Computed values

| Compound | System | Functional | Remark | Result |
|---|---|---|---|---|
| amorphous HfO2 with 6.7 OH per nm² | reaction O-H* + HfCp(NMe2)3 → O-Hf(C5H5)(NMe2)2* + HNMe2 (HfCp(NMe2)3 = (cyclopentadienyl)tris(dimethylamido)hafnium) at a full inhibitor layer of 1-hexyne (bound by BuCCH + OH* → C6H9* + H2O; 5.0 per nm²), 1.19 nm² cell | HSE06-D3(BJ)//r2SCAN+rVV10 | not checked against measurements; from a constrained structure, not a true saddle; one patch of a glass that a learned potential made | apparent barrier (transition state vs. separated reactants) 7.28 eV; activation barrier from the adsorbed state 8.10 eV; ΔE$_{TS}$, inhibited minus uninhibited surface, each at its best site 9.02 eV |
| clean W(110) | reaction HfCp(NMe2)3 → Hf(C5H5)(NMe2)2* + NMe2* (HfCp(NMe2)3 = (cyclopentadienyl)tris(dimethylamido)hafnium) at a full inhibitor layer of butyltrihydroxysilane (bound by Si(nBu)(OH)3 → SiC4H11O3* + ½ H2; 5.4 per nm²), less one molecule per cell,, 1.48 nm² supercell | r2SCAN+rVV10 | not checked against measurements; from a constrained structure, not a true saddle; the reference layer relaxed to a lower form | apparent barrier (transition state vs. separated reactants) 7.92 eV; activation barrier from the adsorbed state 8.67 eV; ΔE$_{TS}$, inhibited minus uninhibited surface, each at its best site 10.88 eV |
| TiN(100) (clean surface) | reaction SiH3(NSi2H6) → SiH2(NSi2H6)* + H* at a full inhibitor layer of aniline (bound by aniline → C6H6N* + ½ H2; 4.5 per nm²), 1.78 nm² supercell | optB88-vdW//r2SCAN+rVV10 | not checked against measurements | apparent barrier (transition state vs. separated reactants) 1.50 eV; ΔE$_{TS}$, inhibited minus uninhibited surface, each at its best site 2.05 eV; ΔE, separated reactants → adsorbed products 1.48 eV |